- CaLa₂YSe₄ [P2/m, #10]: r2SCAN+rVV10 lanthanum 5d occupation number per atom 2.2, lanthanum 4f occupation number per atom 0.2, barycentre of the filled part of the La 4f band referenced to the Fermi energy -2.51 eV, yttrium 4d occupation number per atom 2.1, selenium 4p occupation number per atom 4.7, barycentre of the filled part of the Se 4p band referenced to the Fermi energy -4.60 eV
- Hf₃PdPt₂ZnIn₂ [Amm2, #38]: r2SCAN meta-GGA hafnium 5d occupation number per atom 3.0, barycentre of the filled part of the Hf 5d band referenced to the Fermi energy -2.78 eV, palladium 4d occupation number per atom 9.3, barycentre of the filled part of the Pd 4d band referenced to the Fermi energy -3.75 eV, platinum 5d occupation number per atom 8.8, barycentre of the filled part of the Pt 5d band referenced to the Fermi energy -4.17 eV
- MgZr₂TiC [P4/mmm, #123]: r2SCAN meta-GGA zirconium 4d occupation number per atom 3.2, barycentre of the filled part of the Zr 4d band referenced to the Fermi energy -1.82 eV, titanium 3d occupation number per atom 2.8, barycentre of the filled part of the Ti 3d band referenced to the Fermi energy -1.57 eV, carbon 2p occupation number per atom 3.4, barycentre of the filled part of the C 2p band referenced to the Fermi energy -3.32 eV
- TaRuRh₂ [P4/mmm, #123]: r2SCAN meta-GGA tantalum 5d occupation number per atom 3.7, barycentre of the filled part of the Ta 5d band referenced to the Fermi energy -3.08 eV, ruthenium 4d occupation number per atom 7.3, barycentre of the filled part of the Ru 4d band referenced to the Fermi energy -2.56 eV, rhodium 4d occupation number per atom 8.2, barycentre of the filled part of the Rh 4d band referenced to the Fermi energy -3.03 eV
- SnSi2O6 [C2/c]: r2SCAN meta-GGA tin 5s occupation number per atom 0.6, Sn 5s-band center vs. VBM (occupied states) -7.09 eV, tin 5p occupation number per atom 0.9, Sn 5p-band center vs. VBM (occupied states) -4.38 eV, silicon 3p occupation number per atom 0.9, Si 3p-band center vs. VBM (occupied states) -4.35 eV
- CuZnPtO₄ [Imma, #74]: r2SCAN+U oxygen 2p occupation number per atom 5.1, O 2p-band center vs. VBM (occupied states) -4.04 eV
- RaLa₃Ni₂O₈ [Amm2, #38]: r2SCAN+U lanthanum 5d occupation number per atom 1.2, La 5d-band center vs. VBM (occupied states) -2.81 eV, lanthanum 4f occupation number per atom 0.2, La 4f-band center vs. VBM (occupied states) -2.00 eV, nickel 3d occupation number per atom 8.1, Ni 3d-band center vs. VBM (occupied states) -3.48 eV
- Ti₈IrPd₃ [P4/mmm, #123]: r2SCAN meta-GGA titanium 3d occupation number per atom 2.9, barycentre of the filled part of the Ti 3d band referenced to the Fermi energy -1.62 eV, iridium 5d occupation number per atom 8.0, barycentre of the filled part of the Ir 5d band referenced to the Fermi energy -3.71 eV, palladium 4d occupation number per atom 9.2, barycentre of the filled part of the Pd 4d band referenced to the Fermi energy -4.11 eV
- Zr2MoAl [P4/mmm]: r2SCAN meta-GGA zirconium 4d occupation number per atom 3.1, barycentre of the filled part of the Zr 4d band referenced to the Fermi energy -1.72 eV, molybdenum 4d occupation number per atom 5.4, barycentre of the filled part of the Mo 4d band referenced to the Fermi energy -1.49 eV, aluminum 3p occupation number per atom 2.3, barycentre of the filled part of the Al 3p band referenced to the Fermi energy -2.20 eV
- CaPuGe₂O₇ [C2, #5]: r2SCAN+U germanium 4p occupation number per atom 1.0, Ge 4p-band center vs. VBM (occupied states) -4.38 eV, oxygen 2p occupation number per atom 5.0, O 2p-band center vs. VBM (occupied states) -2.66 eV
- Y₆GaSe₂S₃ [C2/m, #12]: r2SCAN meta-GGA yttrium 4d occupation number per atom 2.1, gallium 4s occupation number per atom 1.2, barycentre of the filled part of the Ga 4s band referenced to the Fermi energy -6.32 eV, gallium 4p occupation number per atom 2.6, barycentre of the filled part of the Ga 4p band referenced to the Fermi energy -1.40 eV, selenium 4p occupation number per atom 4.6
- CuFeIrS4 [Imma]: r2SCAN meta-GGA sulfur 3p occupation number per atom 4.6, barycentre of the filled part of the S 3p band referenced to the Fermi energy -4.27 eV